Crystal; Symmetry; Case; Theory; Result
Ge2Si2OS7; I41/a; -; r2SCAN meta-GGA; V/N 24.4 A^3/atom
Na2AuAs; Cmcm; temperature: 600, bands: hse06, carriers: electrons, doping: 19; phonons at Γ and the response to a field (r²SCAN+rVV10); "static dielectric constant used in AMSET 20.8; effective polar-mode energy Epo 21 meV"
ZnCoO2; Pmc21; -; r²SCAN+U; magnetic moment per atom 0.00 μ_B/atom
Fe7Co; Im-3m; -; r2SCAN meta-GGA; "average interband ε2 from 800 to 2500 nm 20.7; spectrally averaged (700–1350 nm) volume-normalised absorption of a small nanosphere in water 6.1 μm² per μm³; spectrally averaged (400–700 nm) volume-normalised absorption of a small nanosphere in water 14.5 μm² per μm³"
BaZnSiO4; Pna21; -; r2SCAN meta-GGA; magnetic moment per atom 0.00 μ_B/atom
Na14Cu7Ti5Sn2O28; C2/m; -; a learned potential, harmonic, on a structure that the potential relaxed and DFT didn't; "MLIP-predicted lowest ω_opt(Γ) (< 0 if imaginary) 94 cm-1; highest Γ-point phonon frequency without LO-TO splitting (machine-learning potential) 672 cm-1; MLIP-predicted frequency of the softest cell-doubling mode (negative for an unstable mode) 56 cm-1; wavenumber of the largest imaginary mode from a machine-learned force field (written as negative, 0 if absent) 0 cm-1; maximum phonon frequency (machine-learning potential) 699 cm-1; average phonon frequency from a machine-learning interatomic potential 329 cm-1"
HgGa2SiAs4; I-4; -; r²SCAN+rVV10; bulk modulus 72 GPa
MgHfB4; P6/mmm; -; r2SCAN meta-GGA; "modulus of elasticity in shear 154 GPa; E-modulus 363 GPa"
K2Ag2Au; Immm; -; r2SCAN meta-GGA; intrinsic resistivity at 300 K 15.1 μΩ·cm
Ba2MgNbO6(211) slab; Fm-3m; -; r2SCAN meta-GGA; WF 5.80 eV
Ti4CP3; P63/mmc; -; GGA-PBEsol; "density 4.51 g cm⁻³; ΔE vs. competing phases 69 meV atom⁻¹; density of states at the Fermi energy 0.88 per eV per atom"
Y2HfO5; Cmcm; -; r2SCAN meta-GGA; E_form -3.82 eV atom⁻¹
Sr2La3Nb3O14; C2; -; HSE06 hybrid DFT; calculated Eg^dir 4.29 eV
ThMo6Se8; R-3; -; r²SCAN+rVV10; "modulus of elasticity in shear 53 GPa; E-modulus 134 GPa"
CsYTe2; R-3m; -; HSE06 hybrid DFT; calculated band gap Eg 2.03 eV
Si2CS2; I-4m2; temperature: 300; Boltzmann equation in r²SCAN+rVV10; "Tr(κL)/3 at 300 K from DFT (r2SCAN) and the Boltzmann transport equation 96.93 W m⁻¹ K⁻¹; smallest principal value of the lattice thermal conductivity tensor at 300 K from r²SCAN with van der Waals interactions 4.01 W m⁻¹ K⁻¹; ratio of maximum to minimum directional lattice thermal conductivity at 300 K from the Boltzmann transport equation with the r2SCAN functional 35.75; mean fractional phonon linewidth ⟨Γ/ω⟩ at T = 300 K from vdW-corrected r²SCAN 0.3 %; fractional contribution of intermode tunnelling to κph at T = 300 K from the phonon Boltzmann equation in r2SCAN 0.00 %"